* fluorite-type strontium chloride: r2SCAN K_0 38 GPa; vs expt.: bulk modulus 34.3 GPa
* Sc2BaO2 [I4/mmm]: PBEsol K_0 38 GPa
* ZnPbSn2SeTe3 [Amm2]: PET-MAD-S 1.6 (machine-learned potential) K_0 26 GPa
* Ba3GeN [Pm-3m]: vdW-DF2 K_0 32 GPa
* ZnCuAgSc [F-43m]: HSE06 K_0 92 GPa
* Rb2NaRhI2Br4 [C2/m]: PBEsol K_0 10 GPa
* WNb2TaP4 [Pmm2]: PET-OMat-S (machine-learned potential) K_0 198 GPa
* CuMoHf2 [Fm-3m]: PET-OMAD-S (machine-learned potential) K_0 148 GPa
* ordered AgI0.25Cl0.75 [Pm-3m]: PET-OMAD-S (machine-learned potential) K_0 51 GPa
* Sr2As2O2TeSe2 [C2/m]: PBEsol K_0 32 GPa
* PtVGe [P2_1/m]: PET-OMat-S (machine-learned potential) K_0 169 GPa
* TiWSiGe [Pmm2]: PBEsol K_0 179 GPa
* ordered LaAs0.5Sb0.5 [P4/mmm]: PBEsol K_0 63 GPa
* TlGaAl3As5 [Imm2]: GFN1-xTB (tight binding) K_0 53 GPa
* RbKZnO2 [I4mm]: MACE-MPA-0 (machine-learned potential) K_0 26 GPa
* Al3PAsSb [Cm]: PET-OMat-S (machine-learned potential) K_0 64 GPa